Computed values

I–Si bond cleavage in adsorbed SiI on Mo(321), leaving I* and Si* was studied in harmonic transition-state theory on r2SCAN+rVV10//rev-vdW-DF2 (remark: the same calculation in rev-vdW-DF2 missed its lab check on barriers; the saddle is mainly another motion than the bond's breaking), where its lg(k_fwd/s⁻¹) at 200 °C equals 11.2, its lg(k_fwd/s⁻¹) at 300 °C equals 11.4, its lg(k_fwd/s⁻¹) at 400 °C equals 11.5 and its log10(k_rev/s⁻¹) at 300 °C, per site at unit coverages equals -10.2. Within harmonic transition-state theory on RPBE//rev-vdW-DF2, the reaction Ru(hfac)2* → Ru(CF3C(O)CC(CF3)O)(hfac)* + H* on Ru(0001) (hfac: hexafluoroacetylacetonate) is found to have a lg(k_fwd/s⁻¹) at 200 °C of 3.7, a lg(k_fwd/s⁻¹) at 300 °C of 5.5, a lg(k_fwd/s⁻¹) at 400 °C of 6.7 and a log10(k_rev/s⁻¹) at 300 °C, per site at unit coverages of 2.2. Within harmonic transition-state theory on optB88-vdW//rev-vdW-DF2, hfac* → CF3C(O)CC(CF3)O* + H* on the Ir(111) surface (hfac: hexafluoroacetylacetonate) (remark: the same calculation in rev-vdW-DF2 missed its lab check on barriers) is found to have a lg(k_fwd/s⁻¹) at 200 °C of 6.5, a lg(k_fwd/s⁻¹) at 300 °C of 7.8, a lg(k_fwd/s⁻¹) at 400 °C of 8.6 and a log10(k_rev/s⁻¹) at 300 °C, per site at unit coverages of 5.4.